We ran HSE on gold at the niobium position in trigonal lithium niobate (remark: this charge state isn't settled) and found that its nearest-neighbour distance dNN of Au (neighbour: O), charge -3 is 2.10 Å, its distance of the Au atom from the lattice site, charge -3 is 0.07 Å, its nearest-neighbour distance dNN of Au (neighbour: O), charge -4 is 1.99 Å and its distance of the Au atom from the lattice site, charge -4 is 0.92 Å. When gold at the lanthanum position in rhombohedral lanthanum aluminate (space group R-3c) is calculated with r²SCAN, the nearest-neighbour distance dNN of Au (neighbour: O), charge -3 is 2.74 Å, the distance of the Au atom from the lattice site, charge -3 is 0.01 Å, the nearest-neighbour distance dNN of Au (neighbour: O), charge -4 is 2.81 Å and the distance of the Au atom from the lattice site, charge -4 is 0.01 Å.